We ran DFT-HSE06 on a vacancy–Cd defect pair (V_In–Cd_In) in zinc-blende indium monophosphide (F-43m) (remark: Cd_In–v_In(0) can rearrange into a lower defect; the host may rearrange around Cd_In–v_In(0); Cd_In–v_In can rearrange into a lower defect; v_In(0) can rearrange into a lower defect; the host may rearrange around v_In(0); v_In can rearrange into a lower defect) and found that its binding energy (positive if they attract) (Fermi level at the valence band's top) is 2.06 eV and its binding energy (positive if they attract) (between neutral defects) is 2.06 eV.

We ran r2SCAN with HSE06 band edges on a H interstitial defect in monoclinic cadmium tetraphosphide (CdP4) (P2_1/c) and found that its transition level above valence band (+1/-1) is 0.54 eV and its transition level below conduction band (+1/-1) is 0.49 eV.

We ran r2SCAN+rVV10 with HSE06 band edges on F replacing Te in orthorhombic cesium erbium cadmium telluride (CsErCdTe3) (Cmcm) (site 8f at 0 0.38 0.54, in the growth that favours it most) (remark: further charges may be stable) and found that its formation energy with Fermi level in mid gap is 1.88 eV.

When the Te vacancy in monoclinic Ag2Ga2TeSe3 (C2) (in the growth that favours it most) is calculated with r2SCAN+rVV10 with HSE06 band edges, the formation energy with Fermi level at valence band top (charge +2) is 1.43 eV, the formation energy with Fermi level at valence band top (charge +1) is 2.34 eV, the formation energy with Fermi level at valence band top (charge 0) is 2.22 eV, the formation energy with Fermi level at valence band top (charge -1) is 2.85 eV and the formation energy with Fermi level at valence band top (charge -2) is 4.05 eV.

When the neutral Cr vacancy in tetragonal Cr5Si3 (site 4b at 0 0.5 0.25, Cr-rich) is calculated with DFT-r2SCAN, the formation energy is 1.25 eV.

When a native C interstitial in hexagonal Al5C3N (P6_3/mmc) is calculated with DFT-HSE06, the transition level above valence band (+1/0) is 0.85 eV, the transition level below conduction band (+1/0) is 1.46 eV, the transition level above valence band (0/-1) is 1.48 eV, the transition level below conduction band (0/-1) is 0.84 eV, the transition level above valence band (-1/-2) is 1.60 eV and the transition level below conduction band (-1/-2) is 0.72 eV.

When a (001) slab of orthorhombic iron cobaltite (Co2FeO4) (Imma) (outermost layer a half layer of Co, subsurface 2 O and, on the other side, outermost layer a half layer of Co, subsurface Co2O4) is calculated with r2SCAN+U, the mean surface energy is 1.40 J/m², the empty surface states below conduction bottom is 0.22 eV and the mean tensile surface stress averaged over directions is 1.8 N/m.

We ran DFT-r2SCAN on the (10-11) surface of AlZr4N3 (P63/mmc) (ending in Al over Zr, Zr, N, ZrN, Al (out of AlZr), N, Zr (out of AlZr), Zr, Zr (out of ZrN), Zr, N, N, N and ZrN) and found that its work function is 3.15 eV.

When Zn on Cu's site in CuMgVO4 (Cmcm) is calculated with r2SCAN with HSE06 band edges (remark: further charges may be stable), the emission width at 300 K (hole capture at charge 0) is 0.48 eV.

When orthorhombic tin(II) sulfate (SnSO4) (Pnma) is calculated with DFT-HSE06, the calculated layer band gap is 5.60 eV.

We ran DFT-r2SCAN on a La–F defect pair (La_Hf–F_O) in baddeleyite-type hafnium dioxide and found that its lowest energy found relative to the nearest pair (charge 0, 4.87 Å apart) is 0.41 eV and its lowest energy found relative to the nearest pair (charge 0, 4.98 Å apart) is 0.38 eV.

When the (110) surface of BaZrO3 (I4/mcm) (ending in BaO over ZrO2, from the bulk band edges) is calculated with DFT-HSE06, the electron affinity is -0.05 eV.

When La replacing Hg in orthorhombic mercury cadmium sulfide (HgCd2S3) (Cmc2_1) (in the growth that favours it most) is calculated with r2SCAN+rVV10 with HSE06 band edges, the formation energy with Fermi level in mid gap is 0.83 eV.

We ran DFT-HSE06 on a Li antisite on the Sc site in rhombohedral cesium lithium scandium chloride (Cs2LiScCl6) (R-3m) (site 3a at 0 0 0) (remark: further charges may be stable) and found that its transition level above valence band (0/-2) is 1.63 eV and its transition level below conduction band (0/-2) is 3.79 eV.

We ran r2SCAN with HSE06 band edges on a H interstitial defect in cubic boron nitride (BN) (F-43m) and found that its emission width at 300 K (hole capture at charge -1) is 0.93 eV.

We ran DFT-HSE06 on the (001) triclinic C3H12NNaO8P2 surface (P-1) (outermost layer H, subsurface O (out of HO), H (out of HO), HO and 2 H, from the bulk band edges) and found that its ionization energy is 6.21 eV.